DFT results

scalar-relativistic LDA predicts that an isolated pair of neutral Al and Ni atoms (lowest electronic state found, head-on collision, by centre-of-mass energy) (remark: not checked against measurements) has a distance of closest approach (at 1 eV) of 1.514 Å, a distance of closest approach (at 3 eV) of 1.441 Å, a distance of closest approach (at 10 eV) of 1.287 Å, a distance of closest approach (at 30 eV) of 1.092 Å, a distance of closest approach (at 100 eV) of 0.868 Å and a distance of closest approach (at 300 eV) of 0.660 Å. scalar-relativistic Hartree-Fock gives the isolated neutral Fe–Se diatomic system (lowest electronic state found, head-on collision, by centre-of-mass energy) (remark: not checked against measurements) a distance of closest approach (at 1000 eV) of 0.559 Å and a distance of closest approach (at 3000 eV) of 0.3898 Å. scalar-relativistic r²SCAN predicts that the isolated neutral Tc–Ag diatomic system (lowest electronic state found, head-on collision, by centre-of-mass energy) (remark: not checked against measurements; r2SCAN's free Tc atom has a configuration that isn't the lowest in CCSD(T)) has a distance of closest approach (at 1 eV) of 2.025 Å, a distance of closest approach (at 3 eV) of 1.903 Å, a distance of closest approach (at 10 eV) of 1.687 Å, a distance of closest approach (at 30 eV) of 1.440 Å and a distance of closest approach (at 100 eV) of 1.158 Å. scalar-relativistic CCSD(T) predicts that the isolated neutral H–F diatomic system (lowest electronic state found, head-on collision, by centre-of-mass energy) (remark: not checked against measurements) has a distance of closest approach (at 1000 eV) of 0.0823 Å. scalar-relativistic CCSD(T) gives the isolated neutral Ne–Y diatomic system (lowest electronic state found, head-on collision, by centre-of-mass energy) (remark: not checked against measurements; less sure, as one determinant describes the pair poorly) a distance of closest approach (at 100 eV) of 0.908 Å. scalar-relativistic Hartree-Fock gives the isolated neutral K–Re diatomic system (lowest electronic state found, head-on collision, by centre-of-mass energy) (remark: not checked against measurements; lacks spin-orbit coupling, which matters here) a distance of closest approach (at 3 eV) of 2.354 Å, a distance of closest approach (at 10 eV) of 1.778 Å, a distance of closest approach (at 30 eV) of 1.427 Å and a distance of closest approach (at 100 eV) of 1.098 Å. scalar-relativistic LDA gives the isolated neutral Ne–S diatomic system (lowest electronic state found, head-on collision, by centre-of-mass energy) (remark: not checked against measurements) a distance of closest approach (at 1000 eV) of 0.3572 Å and a distance of closest approach (at 3000 eV) of 0.2197 Å. scalar-relativistic ωB97M-V gives the isolated neutral Te–Os diatomic system (lowest electronic state found, head-on collision, by centre-of-mass energy) (remark: not checked against measurements) a distance of closest approach (at 300 eV) of 1.010 Å, a distance of closest approach (at 1000 eV) of 0.756 Å and a distance of closest approach (at 3000 eV) of 0.557 Å. scalar-relativistic PBE0 gives an isolated pair of neutral Na and Cr atoms (lowest electronic state found, head-on collision, by centre-of-mass energy) (remark: not checked against measurements) a distance of closest approach (at 1 eV) of 2.001 Å, a distance of closest approach (at 3 eV) of 1.744 Å, a distance of closest approach (at 10 eV) of 1.421 Å, a distance of closest approach (at 30 eV) of 1.153 Å, a distance of closest approach (at 100 eV) of 0.864 Å and a distance of closest approach (at 300 eV) of 0.608 Å. scalar-relativistic r²SCAN gives the isolated neutral Mo–Rh diatomic system (lowest electronic state found, head-on collision, by centre-of-mass energy) (remark: not checked against measurements) a distance of closest approach (at 1 eV) of 1.721 Å, a distance of closest approach (at 3 eV) of 1.653 Å, a distance of closest approach (at 10 eV) of 1.517 Å, a distance of closest approach (at 30 eV) of 1.344 Å, a distance of closest approach (at 100 eV) of 1.120 Å and a distance of closest approach (at 300 eV) of 0.908 Å. scalar-relativistic MP2 gives the isolated neutral B–I diatomic system (lowest electronic state found, head-on collision, by centre-of-mass energy) (remark: not checked against measurements) a distance of closest approach (at 1 eV) of 1.560 Å, a distance of closest approach (at 3 eV) of 1.496 Å, a distance of closest approach (at 10 eV) of 1.354 Å, a distance of closest approach (at 30 eV) of 1.152 Å, a distance of closest approach (at 100 eV) of 0.872 Å and a distance of closest approach (at 300 eV) of 0.630 Å. scalar-relativistic MP2 predicts that the isolated neutral Li–Hg diatomic system (lowest electronic state found, head-on collision, by centre-of-mass energy) (remark: not checked against measurements) has a distance of closest approach (at 1000 eV) of 0.3619 Å. scalar-relativistic Hartree-Fock predicts that the isolated neutral Ni–Ta diatomic system (lowest electronic state found, head-on collision, by centre-of-mass energy) (remark: not checked against measurements; lacks spin-orbit coupling, which matters here) has a distance of closest approach (at 3 eV) of 1.999 Å, a distance of closest approach (at 10 eV) of 1.629 Å, a distance of closest approach (at 30 eV) of 1.322 Å and a distance of closest approach (at 100 eV) of 1.062 Å. scalar-relativistic Hartree-Fock gives the isolated neutral Cd–W diatomic system (lowest electronic state found, head-on collision, by centre-of-mass energy) (remark: not checked against measurements; lacks spin-orbit coupling, which matters here) a distance of closest approach (at 1 eV) of 2.459 Å, a distance of closest approach (at 3 eV) of 2.189 Å, a distance of closest approach (at 10 eV) of 1.862 Å, a distance of closest approach (at 30 eV) of 1.555 Å and a distance of closest approach (at 100 eV) of 1.231 Å. scalar-relativistic ωB97M-V predicts that the isolated neutral H–Cu diatomic system (lowest electronic state found, head-on collision, by centre-of-mass energy) (remark: not checked against measurements) has a distance of closest approach (at 1 eV) of 0.978 Å, a distance of closest approach (at 3 eV) of 0.910 Å, a distance of closest approach (at 10 eV) of 0.771 Å, a distance of closest approach (at 30 eV) of 0.600 Å, a distance of closest approach (at 100 eV) of 0.4183 Å and a distance of closest approach (at 300 eV) of 0.2813 Å. scalar-relativistic ωB97M-V predicts that the isolated neutral Sr–Pd diatomic system (lowest electronic state found, head-on collision, by centre-of-mass energy) (remark: not checked against measurements) has a distance of closest approach (at 1000 eV) of 0.671 Å and a distance of closest approach (at 3000 eV) of 0.4748 Å.